compound & space group & case & functional & remark & result \\
\hline
Ca-doped tetragonal (P42/nmc) HfO$_{2}$ with Ca on 3.12% of cation sites and compensating vacancies on 1.56% of O sites & - & clamped to the polar phase's (001) plane at -1% biaxial strain, in its own lowest orientation, one quasi-random Hf31CaO63 cell & HSE06 on r2SCAN+rVV10 geometries & not checked against measurements & calculated electronic band gap (counting any defect levels) 5.80 eV \\
reaction of adsorbed H$_{2}$O with adsorbed I to form adsorbed HI and adsorbed OH on the Si-terminated (111) facet of NiSi$_{2}$ & - & - & r2SCAN+rVV10//rev-vdW-DF2 & not checked against measurements & reaction energy E$_{rxn}$, non-interacting separate adsorbates 0.29 eV \\
4H-CSi & - & As on the Si site neighboring N on the C site (As$_{Si}$–N$_{C}$), 4H polytype, charge +1, spin 1/2, on the hexagonal site of C and the quasi-cubic site of Si, about Cs symmetry, nucleus: As with 3 C at 1.92 Å, part of the defect and with the most spin & r2SCAN on HSE06 geometries & the isotropic part lacks core polarization; in a test radical the isotropic part was over 25% off the all-electron value & Fermi contact hyperfine constant of ⁷⁵As 1892 MHz; ⁷⁵As anisotropic HFCC (A∥ − A$_{iso}$)/2 152 MHz \\
Ru & Fm$\bar{3}$m & intrinsic SF on (111), under 3% compressive strain along the plane's normal, counting the work against that constant stress & PBEsol on r2SCAN geometries & not checked against measurements & fault energy per unit area -796 mJ/m² \\
amorphous 2:1:2 indium-gallium-zinc oxide & - & O atom (bonded to 1 In, 1 Ga and 2 Zn; 3.64 Å from the defect) at interstitial H (charge -1; as H on metal; nearest metals Ga at 1.7 Å, Ga at 1.8 Å, In at 2.7 Å, Zn at 3.0 Å and Ga at 3.3 Å) & r2SCAN meta-GGA & not checked against measurements; a learned potential made the glass; usually not the lowest form at this charge; without the cell's charged background, about 0.2 eV higher per unit of positive charge; with the core hole its sign may differ & initial-state O 1s core-level shift (CLS) from the mean O binding energy in the defect-free film 0.14 eV; initial-state O 1s core-level shift (CLS) from the same atom's binding energy in the pristine structure 0.12 eV \\
diamond cubic Si & - & Se–vacancy pair (Se$_{Si}$–V$_{Si}$), charge +1, spin 1/2, about Cs symmetry, nucleus: Si with 4 Si at 2.36 Å, 3.81 Å from the atom with the most spin & HSE06 hybrid DFT & the isotropic part lacks core polarization & smallest-magnitude principal value of the ²⁹Si hyperfine tensor -20.2 MHz; ²⁹Si hyperfine parameter A$_{2}$ (principal values ordered by magnitude) -21.0 MHz; ²⁹Si A-tensor eigenvalue of greatest magnitude -34.9 MHz \\
NH$_{2}$⁻ loss from TiCl$_{3}$(NH$_{2}$)⁻ to form TiCl$_{3}$ in the gas phase & - & - & ωB97M-V//ωB97X-D3(BJ) & not checked against measurements & 0 K dissociation energy 4.98 eV \\
gas-phase dissociative electron attachment e⁻ + GaCl2(StBu) → GaCl(StBu)⁻ + Cl & - & - & PBE0-D3(BJ)//ωB97X-D3(BJ) & not checked against measurements & thermodynamic energy threshold E$_{thr}$ at 0 K 1.68 eV \\
pre-reactive complex for gas-phase ligand exchange between Nb(CH3)3Cl2 and AlCl3 to form Nb(CH3)2Cl3 and Al(CH3)Cl2 & - & in the singlet electronic state & ωB97X-D3(BJ) & - & S − ΣS(free reactants) at 298 K, 1 bar -177.6 J/(mol K); chlorine–aluminum interatomic distance for the additional bond joining the reactants 2.24 angstrom; Mayer bond order of the additional Cl–Al bond between the two reactants 0.69; Hirshfeld charge of the first reactant fragment 0.21 e \\
non-crystalline InGaZnO$_{4}$ & - & In atom (neighbours O at 2.05, 2.12, 2.16, 2.29 and 2.44 Å; nearest metal Ga at 2.98 Å; 2.03 Å from the defect) with the most spin in its sphere at an O vacancy (charge +1; the missing O was bonded to 2 In and 2 Ga; nearest metals In at 2.0 Å, Ga at 2.1 Å, Ga at 2.3 Å, In at 2.6 Å and Zn at 2.9 Å) & LAK on r2SCAN geometries & a learned potential made the glass; it may ionize in a larger cell; this form is never the stable one in HSE06 & l = 0 component of the spin population in the atom's PAW augmentation sphere 0.060 electrons; l = 1 projected spin population in the atom's PAW augmentation sphere 0.047 electrons; on-site d spin population (PAW sphere) 0.009 electrons \\
amorphous InGaO_x (In/Ga = 1/1) & - & O atom (bonded to 3 In and 1 Ga at 1.91 to 2.34 Å), defect-free, quenched sample 3 & LAK on r2SCAN geometries & such values missed their lab check; a learned potential made the glass & NQCC C_Q for ¹⁷O -1.92 MHz \\
one P atom filling a single Ta vacancy 4.0 Å beneath the Al-terminated (110) facet of Al$_{3}$Ta & - & P relaxes off the site & rev-vdW-DF2 & this method missed its lab check on pure metals & substitution energy of P for Ta (P referenced to gas-phase PH$_{3}$ minus 3/2 H$_{2}$, Ta to solid Ta) 1.60 eV \\
amorphous ZrO2 & - & one H2O molecule, at one cell's lowest site, centred 2.12 Å from the nearest atom of the undisturbed glass, closest contact H to O 1.31 Å & r2SCAN+rVV10 & not checked against measurements; a learned potential made the glass; bonds of the glass change; for the intact gas, which may also react with the glass & E$_{sol}$ (vs. free gas, < 0 if bound) -1.02 eV; E$_{sol}$(with ZPE) − E$_{sol}$(without ZPE) 0.08 eV \\
stack of α-In2Se3 (fourfold side up), α-In2Se3 (fourfold side down) and α-In2Se3 (fourfold side down) (bottom to top) in AcBbA BcCaB CaAbC stacking & - & sites lettered from the bottom, anions in capitals & r2SCAN+rVV10 & not checked against measurements; rough, as the gap is nearly or fully closed & van der Waals gap between the facing atomic planes of layers 1 and 2 from the bottom 3.128 angstrom; van der Waals gap between the facing atomic planes of layers 2 and 3 from the bottom 3.058 angstrom \\
low quartz (O$_{2}$Si) & - & Cr on the Si site (Cr$_{Si}$), charge +1, spin 1/2, about C2 symmetry, nucleus: Si with 4 O at 1.59 to 1.69 Å, 3.15 Å from the atom with the most spin, mean of 2 alike & HSE06 hybrid DFT & - & spin-up minus spin-down electron count in the atom's Voronoi cell 0.004 electrons; local s-channel spin population (PAW-sphere projection) 0.001 electrons; local p-channel spin population (PAW-sphere projection) 0.002 electrons; integrated d spin density inside the atomic PAW sphere 0.001 electrons \\
B-substituted wurtzite GaN (4.17% cation-site substitution) & - & (0001) film at -3% biaxial strain, one quasi-random Ga46B2N48 cell & r2SCAN meta-GGA & not checked against measurements & open-circuit longitudinal sound velocity along the c axis 8.63 km s⁻¹ \\